At the PBE level, an Ag substitutional on Cu in WTaCuAl5 [P4/mmm, #123] (1 out of 4) (remark: doubtful) shows a density of states within about 0.4 eV of the Fermi level of 0.367 states/eV per atom.